First-principles data

Compound & Case & Method & Remark & Result \\
\hline
(2×1)-reconstructed Si(100) carrying one F on every dimer atom & etch step (*Ge)2(*SiF)SiF + F2(g) → (*Ge)2SiF2 + *SiF2 (F2 breaking the Si-Si dimer bond; Ge in place of two of the site's Si neighbours), 1.18 nm² slab cell & rev-vdW-DF2//r²SCAN+rVV10 & not checked against measurements & energy of reaction, separated reactants to product -8.02 eV \\
amorphous InGaZnO_x (In/Ga/Zn molar ratio 1/1/2) & Ga atom (neighbours O at 1.83, 1.84 and 1.87 Å; nearest metal Zn at 2.95 Å; 1.78 Å from the defect) with the most spin in its sphere at an O vacancy (charge +1; the missing O was bonded to 1 Ga and 2 Zn; nearest metals Ga at 1.8 Å, Zn at 2.0 Å, Zn at 2.4 Å, Zn at 3.5 Å and Zn at 3.7 Å) & r²SCAN & a learned potential made the glass; this form is never the stable one in HSE06 & spin-up minus spin-down s-electron count in the atomic PAW sphere 0.074 electrons; np↑ − np↓ within the atomic PAW sphere 0.085 electrons; local d spin magnetization in the PAW sphere 0.011 electrons \\
gas-phase dissociative electron attachment e⁻ + SnMeCl2 → SnCl2⁻ + CH3 & - & CCSD(T)//ωB97X-D3(BJ) & not checked against measurements & thermochemical threshold Eth(0 K) -0.66 eV \\
Mg-Hf co-doped wurtzite AlN with 16.7% Mg and 16.7% Hf on the cation sites & fully relaxed Al32Mg8Hf8N48 supercell, one special quasi-random structure & r²SCAN & - & open-circuit LA velocity along c, vL^D 7.70 km/s \\
amorphous InGaZnO_x (In/Ga/Zn molar ratio 2/1/2) & Ga atom (neighbours O at 1.88, 1.91 and 1.94 Å; nearest metal In at 2.99 Å; 1.81 Å from the defect) with the most spin in its sphere at an O vacancy holding one H (charge 0; as H on metal; the missing O was bonded to 3 In and 1 Ga; nearest metals Ga at 1.8 Å, In at 2.4 Å, In at 2.5 Å, In at 2.6 Å and Ga at 3.4 Å) & r²SCAN & not checked against measurements; a learned potential made the glass; it may ionize in a larger cell; this method's Ga and In couplings were 30 to 70% too small in two measured radicals; the isotropic part lacks core polarization; this form is never the stable one in HSE06 & isotropic hyperfine parameter for ⁶⁹Ga 3567 MHz; ⁶⁹Ga principal HFCC (smallest in magnitude) 3489 MHz; principal ⁶⁹Ga hyperfine coupling constant of intermediate magnitude 3490 MHz; principal ⁶⁹Ga hyperfine coupling constant of largest magnitude 3723 MHz \\
a single Co adatom on Ta(110) under 1.5% of biaxial compression & - & GGA-PBEsol & not checked against measurements; functionals disagree on its spin & lowest hopping diffusion barrier 0.532 eV \\
dipolar dissociation (DD) channel e⁻ + CHF2CN → [CN]⁻ + [CHF2]⁺ + e⁻ (gas phase) & parent molecule: difluoroacetonitrile & PBE0-D3(BJ)//ωB97X-D3(BJ) & not checked against measurements & thermochemical threshold Eth(0 K) 9.75 eV \\
aqueous oxidation of the Si-H bond of Si(AsH2)(SiH3)(OH)-H (a cluster model of silicon with arsenic) by HO2⁻ & stepwise oxidation mechanism, 3 additional explicit waters, etchant concentration 1 mol/L & ωB97M-V/SMD//B3LYP-D4 & this method missed its lab check & complexation free energy at 25 °C (reactant complex minus separated reactants) -11.4 kJ mol⁻¹; free energy of the Si–O bond-forming transition state TS1 relative to the isolated reactants at 25 °C 17.0 kJ mol⁻¹; ΔG(separated reactants → intermediate adduct) at 25 °C -7.6 kJ mol⁻¹; G(product complex) − G(separated reactants) at 25 °C -452.2 kJ mol⁻¹ \\
α-cristobalite SiO2(101) with 4.9 single silanols per nm² & O atom (in Cl2HOSi; bonded to H and Si; accepting an H bond from O, donating an H bond to O) of the adsorbed product of the step O-SiCl3* + H2O → O-SiCl2(OH)* + HCl (earlier: SiCl4 binds at O-H and loses Cl as HCl), coverage 0.61 per nm² & r²SCAN ΔSCF on r²SCAN+rVV10 geometries & not checked against measurements; the product may have lower forms & O 1s binding energy shift relative to O bonded to 2 H in gas-phase H2O -1.37 eV; O 1s BE shift, initial-state part (reference: O bonded to 2 H in gas-phase H2O) 0.80 eV; screening contribution to the O 1s binding energy shift with respect to O bound to 2 H atoms in gaseous H2O -2.17 eV \\
Ir(111)-(2×2) with 0.25 ML of O in fcc sites & B atom (bonded to O and 3 Ir of the surface) of reacted BH3 (split into B (on Ir and O), 2 × H (on Ir) and OH (with O from the slab, with no bond to the surface)), adsorption density 0.98 nm⁻² & r²SCAN ΔSCF on r²SCAN+rVV10 geometries & its lab check passed, but had no case like this; other products may be lower & B 1s core-level binding energy relative to EF (calibrated against one experimental peak) 189.79 eV \\
gas-phase reaction SiH3(hmds) → SiH2 + SiMe3(NHSiMe3) & hmds: bis(trimethylsilyl)amido & transition-state theory on ωB97M(2)//PBE0-D3(BJ) & not checked against measurements & log10 k∞ (s⁻¹) at 200 °C -19.7; log10 k∞ (s⁻¹) at 300 °C -13.9; log10 k∞ (s⁻¹) at 400 °C -9.8 \\
amorphous In2O3 & In atom (bonded to 5 O; 3.97 Å from the defect) at interstitial H (charge -1; as a hydroxyl; nearest metals In at 2.6 Å, In at 2.7 Å, In at 2.7 Å, In at 2.8 Å and In at 2.9 Å) & LAK on r²SCAN geometries & such values missed their lab check, which had only other elements; a learned potential made the glass; it may ionize in a larger cell; metals trap two of the electrons, and in HSE06 such forms are almost never as stable as charge +1 & C_Q(¹¹⁵In) -236 MHz \\
the reaction CH3CH* → CH3C* + H* on Al/Co-terminated CoAl(110) & - & rev-vdW-DF2 & this method missed its lab check & Ea from the adsorbed reactant 0.00 eV \\
beryllium–nickel neutral-atom pair in isolation & spin-polarized (unrestricted), lowest state found & scalar-relativistic r²SCAN & - & ⟨S²⟩(R = 0.1 Å) 2.00; ⟨S²⟩(R = 0.125 Å) 2.00; ⟨S²⟩(R = 0.15 Å) 2.00; ⟨S²⟩(R = 0.2 Å) 2.00; ⟨S²⟩(R = 0.25 Å) 2.00; ⟨S²⟩(R = 0.3 Å) 2.00 \\
gas-phase formation of MoO2(SiCl3)Br and HBr from MoO2Br2 and SiHCl3 by silylation & - & r²SCAN-D4//ωB97X-D3(BJ) & not checked against measurements; a species has a lower, rearranged form & heat of reaction ΔH at 298 K 129.7 kJ mol⁻¹ \\
bare Mo(110) & reaction SiMe3(NEt2) → C7H18NSi* + H* (by C-H scission; SiMe3(NEt2) = (diethylamino)trimethylsilane), 1.12 nm² cell & r²SCAN+rVV10 & - & dTS(C–H) of the bond cleaved in the reaction 1.50 Å; lower bound on ν_imag of the transition state 1085 cm-1; zero-point energy correction to the transition-state energy relative to the separated reactants -0.21 eV \\
gas-phase dissociation Si(nPr)Cl⁻ → SiCl + nPr⁻ & - & ωB97M-V//ωB97X-D3(BJ) & not checked against measurements & 0 K dissociation energy 3.92 eV \\
ligand dissociation step Cu(acac)2* → Cu(acac)* + acac* over Cu(111) & acac: acetylacetonate & optB88-vdW//rev-vdW-DF2 & the same calculation in rev-vdW-DF2 missed its lab check & Ea from the adsorbed reactant 0.11 eV; energy of the activated complex relative to the reactant in the gas phase -1.69 eV \\
gaseous Si(GeH3)(OMe)3 & name: (germyl)trimethoxysilane & ωB97M-V//ωB97X-D3(BJ) & the ion is at best metastable & Si 3p character of the excess-electron orbital in the relaxed anion 25 %; Ge 4p character of the excess-electron orbital in the relaxed anion 15 %; Si 3s character of the excess-electron orbital in the relaxed anion 15 %; H 1s character of the excess-electron orbital in the relaxed anion 14 %; Ge 4s character of the excess-electron orbital in the relaxed anion 10 %; O 2p character of the excess-electron orbital in the relaxed anion 8 % \\
amorphous Al2O3 with 7.2 OH per nm² & H2 adsorbed on a full inhibitor layer of aniline (bound by aniline + OH* → C6H6N* + H2O; 4.5 per nm²), 1.11 nm² cell & r²SCAN+rVV10 & one patch of a glass that a learned potential made; the slab has a lower form & closest approach of the molecule's H to any surface C atom 2.60 Å; net molecular charge in the adsorbed state (Bader partitioning) -0.01 e \\
clean (110) surface of tungsten & full inhibitor layer of (3-aminopropyl)triethoxysilane (bound by APTES → SiC7H18NO2* + C2H5O*), A = 1.48 nm², θ = 1.3 molecules nm⁻² & RPBE//r²SCAN+rVV10 & r2SCAN+rVV10 missed its lab check on layers' densities and losses & mean ΔE_rxn per molecule 0.15 eV; reaction energy for returning the most weakly bound molecule to the layer 1.11 eV \\
transition state of the gas-phase reaction Si(CH3)3(NHSi(CH3)3) + Si(OH)(OSiH3)3 → Si(CH3)3(OSi(OSiH3)3) + Si(CH3)3(NH2) & singlet path; second reactant: a molecular model of a lone silanol; surface modeled: silica & ωB97X-D3(BJ) & - & H-N distance (forming bond) 1.04 Å; Mayer bond order of the forming H-N bond 0.83 \\
amorphous InGaZnO4 & O atom (bonded to 2 In, 1 Ga and 1 Zn; 3.01 Å from the defect) at interstitial H (charge -1; as H on metal; nearest metals In at 1.7 Å, Ga at 2.4 Å, In at 2.6 Å, In at 3.1 Å and In at 3.2 Å) & r²SCAN & such values missed their lab check; a learned potential made the glass; usually not the lowest form at this charge & ¹⁷O quadrupolar coupling constant C_Q 2.35 MHz; ηQ 0.27 \\
gaseous GaMeI2⁺ & doublet, cation of: diiodo(methyl)gallium & ωB97X-D3(BJ) & - & Ga Hirshfeld charge 0.54 e; total Hirshfeld charge of the methyl group 0.05 e; Hirshfeld atomic charge of each I 0.20 e; integrated spin density on the Ga atom (Hirshfeld partitioning) 0.01; methyl Hirshfeld spin population 0.00; Hirshfeld spin density on each iodine atom 0.50 \\
gaseous RuCpCl & name: chloro(cyclopentadienyl)ruthenium & binary-encounter-Bethe (BEB) theory on Hartree-Fock orbitals with an ωB97M-V threshold & not checked against measurements; Hartree-Fock's electronic state may differ from DFT's & electron-impact TICS at 50 eV 17.7 Å²; electron-impact TICS at 70 eV 18.7 Å²; electron-impact TICS at 100 eV 18.3 Å²; electron-impact TICS at 200 eV 14.7 Å²; electron-impact TICS at 500 eV 8.69 Å²; electron-impact TICS at 1000 eV 5.28 Å² \\
Hf-on-Nb substitutional defect at the 180° ferroelectric domain wall parallel to (11-20) in R3c LiNbO3 & on the Y wall with the defect in charge state -1 at (0, 0, 0) of the paraelectric parent's rhombohedral cell, one defect every 82 Å² of wall & HSE06 on r²SCAN+rVV10 geometries & not checked against measurements & domain-wall motion barrier without the defect, for the same wall area 0.219 eV \\
gas-phase ion-pair formation e⁻ + MgH(OEt) → MgH⁺ + OEt⁻ + e⁻ & - & CCSD(T)//ωB97X-D3(BJ) & not checked against measurements & thermochemical threshold Eth(0 K) 9.54 eV \\
amorphous In-Ga-Zn oxide (In:Ga:Zn = 1:1:4) & O atom (bonded to 1 In and 3 Zn at 1.96 to 2.27 Å), defect-free, quenched sample 3 & LAK on r²SCAN geometries & such values missed their lab check; a learned potential made the glass; the sign means little, as η is near 1 & ¹⁷O quadrupolar coupling constant C_Q -2.61 MHz \\
wurtzite AlN with Lu on 50% of the cation sites & stress-free, one quasi-random Al24Lu24N48 cell, single domain & r²SCAN+rVV10 & - & electronic (clamped-ion) part of the piezoelectric coefficient e33 -0.42 C m⁻²; relaxed-ion minus clamped-ion piezoelectric constant e33 3.14 C m⁻²; clamped-ion C33 332 GPa \\
removal of one chlorine atom from an isolated CrOCl3 molecule to leave CrOCl2 & - & CCSD(T)//ωB97X-D3(BJ) & not checked against measurements; some of this molecule's thresholds have a large triples correction & bond dissociation energy D_0 2.35 eV \\
tantalum–gold neutral-atom pair in isolation & b = 0 trajectory on the lowest electronic state found, as a function of relative translational energy & scalar-relativistic Hartree-Fock & not checked against measurements & apsis of the collision at 1000 eV 0.771 Å; apsis of the collision at 3000 eV 0.584 Å \\
Zr in place of Ti at the 180° domain wall on (100) in tetragonal PbTiO3 & with a and b clamped to SrTiO3, charge 0, defect at (0.5, 0.5, 0.5) of the non-polar parent's cell, one defect per 65 Å² of wall & r²SCAN+rVV10 & not checked against measurements & binding energy of the defect to the domain wall, positive for attraction 0.075 eV; absolute value of the defect energy difference between the two domains 0.001 eV \\